Simulation summary

Q: What does r²SCAN give for antiperovskite Mg3NAs?
A: The density is 3.618 g/cm³, the mean distance to the nearest neighbour is 2.276 Å, the lattice constant a is 4.204 Å and the mean distance from the As site to its 12 nearest neighbours is 2.973 Å.

Task: estimate the PBEsol result for AlGa (space group R-3m).
Answer: density 4.798 g/cm³, mean distance to the nearest neighbour 2.811 Å, lattice constant a 2.935 Å, lattice constant c 13.46 Å and mean distance from the Al site to its 12 nearest neighbours 2.873 Å

Task: estimate the r²SCAN result for CuKS (space group No. 187).
Answer: density 3.464 g/cm³, mean distance to the nearest neighbour 2.623 Å, lattice constant a 3.956 Å, lattice constant c 4.765 Å and mean distance from the K site to its 12 nearest neighbours 3.300 Å

Task: estimate the HSE06 result for Na7LiS4 (space group Pm).
Answer: density 2.024 g/cm³, mean distance to the nearest neighbour 2.714 Å, lattice constant a 7.054 Å, lattice constant b 4.240 Å, lattice constant c 8.125 Å and β of the conventional cell 91.34 °

Q: What does r²SCAN give for La2Cd2Sb2N (space group No. 139)?
A: The density is 6.945 g/cm³, the mean distance to the nearest neighbour is 2.630 Å, the lattice constant a is 4.747 Å, the lattice constant c is 16.13 Å and the mean distance from the Cd site to its 2 nearest neighbours is 2.373 Å.

Q: What does PBEsol give for CdAl (space group No. 187) (1 + 1 superlattice)?
A: The density is 6.004 g/cm³, the mean distance to the nearest neighbour is 2.939 Å, the lattice constant a is 2.939 Å, the lattice constant c is 5.155 Å, the mean distance from Cd to its 12 nearest neighbours is 3.012 Å and the mean distance from Al to its 12 nearest neighbours is 3.012 Å.

Task: estimate the r²SCAN result for ScAgSiSe4 (space group No. 82).
Answer: density 4.507 g/cm³, mean distance to the nearest neighbour 2.385 Å, lattice constant a 5.783 Å, lattice constant c 10.94 Å and mean distance from the Sc site to its 4 nearest neighbours 2.591 Å

Task: estimate the r²SCAN result for CuLiAuPSe4 (space group No. 82).
Answer: density 5.733 g/cm³, mean distance to the nearest neighbour 2.350 Å, lattice constant a 5.766 Å, lattice constant c 10.70 Å, mean distance from Cu to its 4 nearest neighbours 2.392 Å and mean distance from Li to its 4 nearest neighbours 2.508 Å

Task: estimate the HSE06 result for BiK2OF5 (space group No. 107).
Answer: density 3.703 g/cm³, mean distance to the nearest neighbour 2.194 Å and lattice constant a 6.033 Å

Q: What does r²SCAN give for AlHgPSe (space group No. 160)?
A: The density is 5.810 g/cm³, the mean distance to the nearest neighbour is 2.415 Å, the lattice constant a is 4.019 Å, the lattice constant c is 20.68 Å and the mean distance from the Hg site to its 4 nearest neighbours is 2.635 Å.

Q: What does HSE06 give for ordered Y2Se1.5S0.5Te (space group No. 5)?
A: The density is 4.617 g/cm³, the mean distance to the nearest neighbour is 2.831 Å, the lattice constant a is 6.988 Å, the lattice constant b is 13.46 Å, the lattice constant c is 6.987 Å and the β of the conventional cell is 105.7 °.

Q: What does r²SCAN give for ScTiCu4SiAl (space group No. 123)?
A: The density is 6.143 g/cm³, the mean distance to the nearest neighbour is 2.596 Å, the lattice constant a is 4.217 Å, the lattice constant c is 6.111 Å and the mean distance from the Si site to its 8 nearest neighbours is 2.621 Å.